DFT results

TaMnAl [Cmcm], (100) surface, slab: large by RPBE -> hydrogen adsorption energy calculated with the RPBE functional -0.73 eV, sulfur adsorption energy calculated with the RPBE functional -3.19 eV, RPBE adsorption energy of H relative to that of S 2.46 eV
hexagonal Ti4SiN2(10-10) slab [P6_3/mmc], slab: large by RPBE -> hydrogen adsorption energy calculated with the RPBE functional -1.176 eV
RaAg2BiSb [P4/nmm], (112) surface by RPBE (remark: relaxed again to a volume 8% larger than its try's) -> hydrogen adsorption energy calculated with the RPBE functional 0.22 eV, sulfur adsorption energy calculated with the RPBE functional -0.24 eV, RPBE adsorption energy of H relative to that of S 0.45 eV
Hf4BN2 [C2/m], (31-1) surface, slab: large by RPBE -> hydrogen adsorption energy calculated with the RPBE functional -0.65 eV, chlorine adsorption energy calculated with the RPBE functional -2.17 eV, RPBE adsorption energy of H relative to that of Cl 1.52 eV
Pt15AlSn4 [P4/mmm], (115) surface by RPBE -> hydrogen adsorption energy calculated with the RPBE functional -0.54 eV, RPBE adsorption energy of OH 0.06 eV, E_ads(H) − E_ads(OH) (RPBE) -0.60 eV
tetragonal MnCoGa(110) slab [I4mm] by RPBE -> hydrogen adsorption energy calculated with the RPBE functional -0.30 eV, RPBE adsorption energy of CH3 1.05 eV, E_ads(H) − E_ads(CH3) (RPBE) -1.35 eV
tetragonal La2Pt4AlSi3 [P-4m2] by RPBE -> hydrogen adsorption energy calculated with the RPBE functional -0.47 eV
tetragonal La2SnTe [I4_1/amd] by RPBE -> hydrogen adsorption energy calculated with the RPBE functional 0.15 eV